Computed values

Calculations on N_{Se} in Ra2SrSe3 (#164) (site 1b at 0 0 0.5) with r2SCAN+rVV10 with HSE06 band edges yield a no. of unpaired electrons for defect charge +2 of 1, a no. of unpaired electrons for defect charge +1 of 0.00, a no. of unpaired electrons for defect charge 0 of 1 and a no. of unpaired electrons for defect charge -1 of 0.00. With r2SCAN with HSE06 band edges, we obtain for Li_{i} in rutile HfO2 (remark: further charges may be stable) a no. of unpaired electrons for defect charge +1 of 0.00 and a no. of unpaired electrons for defect charge 0 of 1. With r2SCAN+rVV10 with HSE06 band edges, we obtain for Se_{As} in orpiment (As2S3) (#14) (site 4e at 0.1 0.31 0.23) a no. of unpaired electrons for defect charge +1 of 0.00, a no. of unpaired electrons for defect charge 0 of 1 and a no. of unpaired electrons for defect charge -1 of 0.00. With r2SCAN+rVV10 with HSE06 band edges, we obtain for P_{Zn} in ordered RbZnAs0.5P0.5 (#187) (site 1c at 1/3 2/3 0) (remark: further charges may be stable) a no. of unpaired electrons for defect charge +1 of 0.00, a no. of unpaired electrons for defect charge 0 of 1 and a no. of unpaired electrons for defect charge -1 of 0.00.